Computed values

When a film of β-Mg2Si(111) on cubic Si(111) is calculated with r²SCAN+rVV10, the work of separation W_sep is 1.38 J/m2 and the interfacial dipole energy is -1.71 eV.
When hole-type charge carriers in monoclinic SrY2Si2S8 (No. 9) is calculated with r²SCAN + SOC (remark: The holes are so heavy that they may hop rather than move in bands, which the calculation assumes), the Seebeck coefficient α for a doping density of 1e+21/cm³ at 300 K is 104 μV K⁻¹.
We ran HSE on monoclinic RbTeSe (No. 5) and found that its calculated min. direct gap (incl. SOC) is 1.19 eV.
We ran r²SCAN + SOC on YIrGe2 (Immm) (remark: The undoped crystal's own electrons and holes change the coefficient by 10 μV/K or more up to 10²¹ per cm³ at 300 K, up to 10²¹ at 600 K and up to 10²¹ at 900 K, and the second set's often at heavier doping and lower temperature too. Those values, of which some even have their sign reversed, hang on the overlap, and on giving electrons and holes the same relaxation time. HSE06 gives these bands no gap) and found that its intrinsic c-axis thermopower at 600 K is -16 μV K⁻¹ and its intrinsic c-axis thermopower at 900 K is -19 μV K⁻¹.